{"formula": "Ir", "sg": "Fm-3m, No. 225", "case": "random distribution of Cl on the Ir sublattice, 2.9 defects per 100 lattice sites", "xc": "PBEsol", "typical Cl–Cl NN distance [Å]": 4.46, "typical nearest-neighbor distance from Cl to Ir [Å]": 2.36, "typical Ir–Ir NN distance [Å]": 2.68}
{"formula": "clean (111) surface of aluminum", "case": "N atom (bonded to 2 C, and to Al of the surface; one of 2 alike) of intact adsorbed Sn(NMe2)4, adsorption density 0.91 nm⁻²", "xc": "r²SCAN+rVV10", "remark": "partly dissociated, with a bond stretched by over 18%; at best metastable, as a reacted form is lower", "nitrogen–carbon bond length [Å]": 1.47, "d(N–Al_surf) [Å]": 1.94, "height relative to the topmost heavy atom of the surface before adsorption [Å]": 2.5}
{"formula": "reaction SiN(CH3)2* + H* → HN(CH3)2* + Si* on Sc/Si-terminated ScSi(010) (axes c < a < b)", "xc": "r²SCAN+rVV10//rev-vdW-DF2", "remark": "not checked against measurements", "reaction energy E_rxn, non-interacting separate adsorbates [eV]": -0.16}
{"formula": "(111) face of bare rhodium", "case": "ordered monolayer of the carboxylic acid C5H10O2 (R-COOH → RCOO* + ½ H2, R = butyl), 4.02 × 10¹⁴ molecules/cm², 1 per cell", "xc": "rev-vdW-DF2", "remark": "this kind of calculation missed its lab check; such tilts were far too large", "chain tilt with respect to the substrate normal [°]": 52}
{"formula": "reaction of Ti(NH2)2Cl2 with NH3 to form Ti(NH2)3Cl and HCl in the gas phase", "xc": "transition-state theory with Eckart tunneling on ωB97M-V//ωB97X-D3(BJ)", "remark": "this method missed its lab check on rates", "log10 rate constant (cm3 molecule-1 s-1, 100 °C, high-P limit)": -21.7, "log10 rate constant (cm3 molecule-1 s-1, 200 °C, high-P limit)": -19.9, "log10 rate constant (cm3 molecule-1 s-1, 300 °C, high-P limit)": -18.8, "log10 rate constant (cm3 molecule-1 s-1, 400 °C, high-P limit)": -17.9}
{"formula": "InAs", "sg": "F-43m, No. 216", "case": "fully relaxed (001)[110] shear deformation", "xc": "r2SCAN", "d(In–As) of the most stretched bond at shear strain γ = 0% [Å]": 2.646, "d(In–As) of the most stretched bond at shear strain γ = 1.4% [Å]": 2.652, "d(In–As) of the most stretched bond at shear strain γ = 3.5% [Å]": 2.662, "d(In–As) of the most stretched bond at shear strain γ = 7% [Å]": 2.679, "d(In–As) of the most stretched bond at shear strain γ = 10.5% [Å]": 2.698, "d(In–As) of the most stretched bond at shear strain γ = 14% [Å]": 2.720}
{"formula": "a-InGaZnO4 (6.9 OH/nm²)", "case": "band of the O-H stretch of hydrogen-bonded OH bonded to two Zn (one mode per cell) at the reacting site before the step O-H* + O-AlMe2* → (O)2AlMe* + CH4 (earlier: AlMe3 monomer binds at O-H and loses Me as CH4), lateral cell size 1.2 nm²", "xc": "r²SCAN+rVV10", "remark": "such values missed their lab check in r2SCAN+rVV10; one small patch, and a learned potential made the glass; noisy force constants", "wave number (harmonic) [1/cm]": 3581, "vibrational wavenumber in the harmonic approximation with hydrogen exchanged for deuterium [1/cm]": 2607}
{"formula": "ordinary near-interfacial Si-Si bond in atomistic model 2 of SiO2 on a Si(001) substrate", "case": "1.9 Å into the Si from interface 1, total charge 0, reaction: Si-Si + NH3 → Si-NH2 + H-Si", "xc": "r2SCAN", "remark": "one path at one site in one model; an end point may not be fully relaxed; more than one step, with one saddle converged; not checked against measurements", "relative energy of the transition state (zero: separated neutral site and NH3 gas molecule) [eV]": 1.96}